Calculated properties

With DFT (r2SCAN), we obtain for an In atom (bonded to 5 O; 3.43 Å from the defect) at interstitial H (charge +1; as a hydroxyl; nearest metals Ga at 2.5 Å, Ga at 2.5 Å, In at 2.7 Å, In at 2.7 Å and In at 3.0 Å) in amorphous InGaZnO4 (cooled at 3 K/ps) (remark: not checked against measurements; a learned potential made the glass; without the cell's charged background, about 0.2 eV higher per unit of positive charge; with the core hole its sign may differ) an initial-state In 1s binding-energy shift (relative to its element's mean in the defect-free film) of 0.56 eV and an initial-state In 1s binding-energy shift (relative to the same atom without the defect) of 0.10 eV.
Calculations on the etch step (*Si)2(*SiF)Si• + NF3(g) → (*Si)2(*SiF)SiF + NF2(g) (the dangling bond taking F from NF3) on Si(100)-(2×1), with one F on each dimer atom (1.18 nm² cell) with transition-state theory on HSE06-D3(BJ)//r2SCAN+rVV10 with a ωB97M-V cluster correction (remark: r2SCAN+rVV10 missed its lab check on barriers; semilocal DFT tends to lower or remove radicals' barriers) yield a log10 of the rate of crossing the barrier in s⁻¹ (from the gas at 1 Torr, per free site, 25 °C) of -2.6, a log10 of the rate of crossing the barrier in s⁻¹ (from the gas at 1 Torr, per free site, 250 °C) of -0.2, a log10 of the rate of crossing the barrier in s⁻¹ (from the gas at 1 Torr, per free site, 600 °C) of 1.3 and a log10 of the rate constant of crossing the barrier in s⁻¹ (from the adsorbed state, 25 °C) of 6.3.
With PBE0-D3(BJ)//ωB97X-D3(BJ), we obtain for the gas-phase dissociative electron attachment e⁻ + GeH3(OtBu) → GeH2(OtBu)⁻ + H (remark: not checked against measurements) a thermochemical threshold energy at 0 K of 1.63 eV.
With DFT (r2SCAN), we obtain for an extra F atom in amorphous Ru50Ta50 (mean over cells) (remark: not checked against measurements; a saddle's energy may be too low, if the glass itself settled; a learned potential made the glass) a zero-point correction to the activation energy of permeation (from F2 gas) of 0.02 eV and a zero-point correction to the activation energy of diffusion of -0.01 eV.